Calculated properties

When the N_Ge–Bi_Ge complex in diamond-cubic germanium (space group #227) (at the measured lattice, charge 0, atom: Bi with 3 Ge at 2.69 to 2.70 Å and 1 N at 3.00 Å, part of the defect) is calculated with r²SCAN ΔSCF (remark: such values missed their lab check, which had only other elements; one k-point can split like atoms by about 0.3 eV; the frozen core may make Bi's shifts too large), the Bi 4f core-level binding energy shift relative to substitutional Bi on the Ge site in charge state +1 is -0.81 eV, the initial-state contribution to the Bi 4f core-level shift relative to substitutional Bi on the Ge site in charge state +1 is -0.82 eV and the final-state contribution to the Bi 4f core-level shift relative to Bi on the Ge site in charge state +1 is 0.01 eV.